Computed values

clean (110) facet of W, reaction HfCp2Me2 → Hf(C5H5)2Me* + Me* (HfCp2Me2 = bis(cyclopentadienyl)dimethylhafnium) at a full inhibitor layer of ethanol (bound by EtOH → C2H5O* + ½ H2; 6.7 per nm²), less one molecule per cell,, A = 1.48 nm², P = 10 Pa by transition-state theory on rev-vdW-DF2//r²SCAN+rVV10 (remark: not checked against measurements; a product has no bond to the surface, and might desorb; an unconfirmed saddle; the product can fall back, so it assumes a further step that takes 1 s; the reference layer relaxed to a lower form; with estimated vibrations) -> log10 of the net rate per site in s⁻¹, ignoring competing reactions (150 °C) -24.3, log10 of the net rate per site in s⁻¹, ignoring competing reactions (250 °C) -21.5, log10 of the net rate per site in s⁻¹, ignoring competing reactions (350 °C) -20.7
amorphous SiO₂ (4.1 OH/nm²) after the reaction O-H* + Ru(PhEt)(Et-chd) → O-Ru(PhEt)(Et-chd·H)*, reaction Ru(PhEt)(Et-chd·H)* + H2 → RuH(PhEt)* + Et-chd·H2, A = 1.45 nm², P = 10 Pa by transition-state theory on optB88-vdW//r²SCAN+rVV10 (remark: not checked against measurements; a higher saddle may lie on the way; a lower path may exist; one patch of a glass that a learned potential made; the precursor's own reaction is doubtful; the slab has a lower form) -> log10 of the net rate per site in s⁻¹, ignoring competing reactions (150 °C) -6.1, log10 of the net rate per site in s⁻¹, ignoring competing reactions (250 °C) -4.3, log10 of the net rate per site in s⁻¹, ignoring competing reactions (350 °C) -3.0, log10 of the net rate per site in s⁻¹, ignoring competing reactions (450 °C) -2.1
pristine TiN(100), reaction Ru(EtCp)2 → C14H17Ru* + H* (by C-H scission, on the surface's metal atoms; Ru(EtCp)2 = bis(ethylcyclopentadienyl)ruthenium) at a full inhibitor layer of acetic acid (bound by AcOH → C2H3O2* + ½ H2; 5.6 per nm²), less one molecule per cell,, A = 1.78 nm², P = 10 Pa by transition-state theory on rev-vdW-DF2//r²SCAN+rVV10 (remark: not checked against measurements; assumes that the H is carried off; its electronic state is in doubt; no saddle was found; other bonds change too; the products lie above the transition state; with estimated vibrations) -> log10 of the net rate per site in s⁻¹, ignoring competing reactions (150 °C) -8.6, log10 of the net rate per site in s⁻¹, ignoring competing reactions (250 °C) -7.2, log10 of the net rate per site in s⁻¹, ignoring competing reactions (350 °C) -6.1
bare Ru(0001), reaction Ru(C6H6)(chd) → C12H13Ru* + H* (by C-H scission; Ru(C6H6)(chd) = (benzene)(1,3-cyclohexadiene)ruthenium) at a full inhibitor layer of bis(dimethylamino)dimethylsilane (bound by SiMe2(NMe2)2 → SiC6H17N2* + ½ H2; 1.9 per nm²), less one molecule per cell,, 1.57 nm² cell, gas at 10 Pa by transition-state theory on r²SCAN+rVV10 (remark: not checked against measurements; a higher saddle may lie on the way; assumes that the H is carried off; with estimated vibrations) -> log10 of the net rate per site in s⁻¹, ignoring competing reactions (150 °C) 4.2, log10 of the net rate per site in s⁻¹, ignoring competing reactions (250 °C) 4.2, log10 of the net rate per site in s⁻¹, ignoring competing reactions (350 °C) 4.1
a-Si₃N₄ with 4.3 NH₂/nm² and 4.3 NH/nm², reaction N-H* + Si2H6 → N-SiH2(SiH3)* + H2, A = 1.16 nm², P = 10 Pa by transition-state theory on optB88-vdW//r²SCAN+rVV10 (remark: r2SCAN+rVV10 missed its lab check on sticking probabilities; a lower path may exist; its edge-sharing tetrahedra may be unusually reactive; one patch of a glass that a learned potential made; the slab has a lower form) -> log10 of the net rate per site in s⁻¹, ignoring competing reactions (150 °C) -9.8, log10 of the net rate per site in s⁻¹, ignoring competing reactions (250 °C) -7.9, log10 of the net rate per site in s⁻¹, ignoring competing reactions (350 °C) -6.7, log10 of the net rate per site in s⁻¹, ignoring competing reactions (450 °C) -5.7
clean (111) facet of Cu, reaction AlMe2(OiPr) → AlMe(OiPr)* + Me* (AlMe2(OiPr) = isopropoxodimethylaluminium) at a full inhibitor layer of acetylacetone (enol) (bound by Hacac → C5H7O2* + ½ H2; 2.7 per nm²), less one molecule per cell,, A = 1.48 nm², P = 10 Pa by transition-state theory on rev-vdW-DF2//r²SCAN+rVV10 (remark: not checked against measurements; a lower path may exist; from a constrained structure, not a true saddle; the inhibitors move aside, over an unknown barrier; the product can fall back, so it assumes a further step that takes 1 s; with estimated vibrations) -> log10 of the net rate per site in s⁻¹, ignoring competing reactions (150 °C) -8.3, log10 of the net rate per site in s⁻¹, ignoring competing reactions (250 °C) -6.9, log10 of the net rate per site in s⁻¹, ignoring competing reactions (350 °C) -7.9
clean (110) facet of Mo, reaction MoO2Cl2 → MoO2Cl* + Cl* at a full inhibitor layer of ethanethiol (bound by EtSH → C2H5S* + ½ H2; 5.9 per nm²), less one molecule per cell,, A = 1.54 nm², P = 10 Pa by transition-state theory on optB88-vdW//r²SCAN+rVV10 (remark: not checked against measurements; from a constrained structure, not a true saddle; the adsorbed precursor is ionized, so this holds only at about one per cell; the rate leaves out the wait in a deeper state, so may be far too fast; the top may be a constrained point on the way into the layer; with estimated vibrations) -> log10 of the net rate per site in s⁻¹, ignoring competing reactions (250 °C) 4.2, log10 of the net rate per site in s⁻¹, ignoring competing reactions (400 °C) 4.2, log10 of the net rate per site in s⁻¹, ignoring competing reactions (550 °C) 4.1
model native oxide of Cu: Cu₂O(100), bridging OH coverage 5.6 per nm², reaction O-H* + HfCl4 → O-HfCl3* + HCl at a full inhibitor layer of butanethiol (bound by BuSH + OH* → C4H9S* + H2O; 5.6 per nm²), less one molecule per cell,, A = 1.43 nm², P = 10 Pa by transition-state theory on r²SCAN+rVV10 (remark: not checked against measurements; with estimated vibrations) -> log10 of the net rate per site in s⁻¹, ignoring competing reactions (150 °C) -5.5, log10 of the net rate per site in s⁻¹, ignoring competing reactions (250 °C) -4.6, log10 of the net rate per site in s⁻¹, ignoring competing reactions (350 °C) -3.9
amorphous TiO₂ with 4.1 OH/nm², reaction [C4H10O3P]H* + HfCl4 → [C4H10O3P]HfCl3* + HCl at a full inhibitor layer of butylphosphonic acid (bound by BuPO3H2 + OH* → PC4H10O3* + H2O; 3.4 per nm²), less one molecule per cell,, A = 1.46 nm², P = 10 Pa by transition-state theory on ωB97M-V//r²SCAN+rVV10 (remark: not checked against measurements; an unconfirmed saddle; one patch of a glass that a learned potential made; the reference layer relaxed to a lower form; the separated products may be too high; with estimated vibrations) -> log10 of the net rate per site in s⁻¹, ignoring competing reactions (150 °C) 4.0, log10 of the net rate per site in s⁻¹, ignoring competing reactions (250 °C) 4.1, log10 of the net rate per site in s⁻¹, ignoring competing reactions (350 °C) 4.1
amorphous Al₂O₃ with 7.2 OH/nm², reaction C4H12NSi* + H2O → C4H13NOSi + H* at a full inhibitor layer of bis(dimethylamino)dimethylsilane (bound by SiMe2(NMe2)2 + H* → SiC4H12N* + C2H7N; 1.8 per nm²), A = 1.11 nm², P = 10 Pa by transition-state theory on r²SCAN+rVV10 (remark: this method missed its lab check on layers' densities and losses; a higher saddle may lie on the way; one patch of a glass that a learned potential made; the slab has a lower form; with estimated vibrations) -> log10 of the net rate per site in s⁻¹, ignoring competing reactions (150 °C) -13.0, log10 of the net rate per site in s⁻¹, ignoring competing reactions (250 °C) -10.4, log10 of the net rate per site in s⁻¹, ignoring competing reactions (350 °C) -8.6, log10 of the net rate per site in s⁻¹, ignoring competing reactions (450 °C) -7.4
monoclinic ZrO₂(1̄11), hydroxylated (4.5 bridging OH per nm²), reaction O-H* + HfCl4 → O-HfCl3* + HCl, A = 1.33 nm², P = 10 Pa by transition-state theory on rev-vdW-DF2//r²SCAN+rVV10 (remark: this method missed its lab check on sticking probabilities; a higher saddle may lie on the way; an unconfirmed saddle; includes a rearrangement of the surface; the saddle covers only part of the step; the saddle may be that of another motion; with estimated vibrations) -> log10 of the net rate per site in s⁻¹, ignoring competing reactions (150 °C) 0.8, log10 of the net rate per site in s⁻¹, ignoring competing reactions (250 °C) 3.3, log10 of the net rate per site in s⁻¹, ignoring competing reactions (350 °C) 4.0, log10 of the net rate per site in s⁻¹, ignoring competing reactions (450 °C) 4.0
amorphous HfO₂ with 6.7 OH/nm², reaction O-H* + AlMe2(OiPr) → O-AlMe(OiPr)* + CH4 (AlMe2(OiPr) = isopropoxodimethylaluminium), A = 1.19 nm², P = 10 Pa by transition-state theory on ωB97M-V//r²SCAN+rVV10 (remark: r2SCAN+rVV10 missed its lab check on sticking probabilities; includes a rearrangement of the surface; one patch of a glass that a learned potential made; with estimated vibrations) -> log10 of the net rate per site in s⁻¹, ignoring competing reactions (150 °C) -0.5, log10 of the net rate per site in s⁻¹, ignoring competing reactions (250 °C) 2.1, log10 of the net rate per site in s⁻¹, ignoring competing reactions (350 °C) 3.7, log10 of the net rate per site in s⁻¹, ignoring competing reactions (450 °C) 4.2